{"compound": "wurtzite GaN", "space_group": "P63mc", "system": "substitutional In impurity at the Ga site paired with a substitutional Mn impurity at the Ga site, charge +2, spin 1, about C1 symmetry, nucleus: Ga with 4 N at 1.92 to 2.03 Å, 3.19 Å from the atom with the most spin", "method": "DD-PBE0 on HSE06 geometries", "⁶⁹Ga quadrupole coupling constant [MHz]": 27.7, "Voronoi atomic spin population ρ [electrons]": 0.008}